Computed values

Crystal & Symmetry & Case & Theory & Result \\
\hline
H5NCl2 & Imm2 & at 2 GPa & HSE06+D3 & longest center-to-vertex distance in the H coordination polyhedron 1.333 Å; relative volume change -9.992 % \\
CsHO & Cmc2$_{1}$, no. 36 & - & r²SCAN & longest center-to-vertex distance in the H coordination polyhedron 0.971 Å \\
SiHF$_{3}$ (trifluorosilane) & Cmc2$_{1}$, no. 36 & - & HSE06+D3 & longest center-to-vertex distance in the H coordination polyhedron 1.451 Å \\
CuSrH$_{3}$ & Cmc2$_{1}$, no. 36 & under an applied pressure of 5 GPa & r²SCAN & longest center-to-vertex distance in the H coordination polyhedron 1.657 Å; relative volume change -9.001 % \\
CsRbH4N2 & Pm & -3% biaxial strain in the (001) plane & r²SCAN & longest center-to-vertex distance in the H coordination polyhedron 1.025 Å; (001) out-of-plane strain 1.955 % \\
CuC$_{2}$NH$_{2}$Br & P$\bar{1}$, no. 2 & (010) in-plane biaxial strain of +2.4% & r²SCAN+D3(BJ) & longest center-to-vertex distance in the H coordination polyhedron 1.083 Å \\
GaCaH$_{5}$ & P2$_{1}$, no. 4 & (001) in-plane biaxial strain of +1% & r²SCAN & longest center-to-vertex distance in the H coordination polyhedron 2.568 Å; (001) out-of-plane strain -0.780 % \\
CsHF & C2/m, no. 12 & ε_[100] = -0.75%, uniaxial & GGA-PBEsol & longest center-to-vertex distance in the H coordination polyhedron 0.773 Å; mean ε$_{trans}$ 0.111 % \\